* LaAlGeO5 (space group C2/c), neutral Al vacancy, 48-atom cell: r²SCAN largest single-site spin moment (m$_{max}$) 0.667 μB
* Cu$_2$USr$_2$S$_5$ (space group C2/m): PBEsol+SOC (remark: doubtful: the moment doesn't fit the electron count, so bands are partly filled on this k-mesh) largest single-site spin moment (m$_{max}$) 1.613 μB, max. abs. orbital moment on a single atom 1.991 μB
* CsCoF3 (space group P63/mmc), (11-20) surface, 12.5 Å film: HSE largest single-site spin moment (m$_{max}$) 2.724 μB
* TiZn$_2$O$_4$ (space group Imma), Ga substituting for Zn (Ga$_\text{Zn}$) (4-fold site), 1/8 substitution: mBJ largest single-site spin moment (m$_{max}$) 0.336 μB
* Mn$_3$Rb$_2$S$_4$ (space group Ibam): DFT-LDA (remark: not the ground state) largest single-site spin moment (m$_{max}$) 4.701 μB
* Hf3TiS5Se3, neutral Se vacancy (site 1 of 3) in a sheet, 36-atom cell: HSE largest single-site spin moment (m$_{max}$) 0.709 μB
* α-FeSO$_4$: DFT-LDA largest single-site spin moment (m$_{max}$) 3.480 μB [measured: ordered moment 4.1 μB (CrVO4 type, for Fe)]
* Sc5RhIn4 (space group P4/mmm), (110) surface, 8.9 Å film: HSE largest single-site spin moment (m$_{max}$) 0.180 μB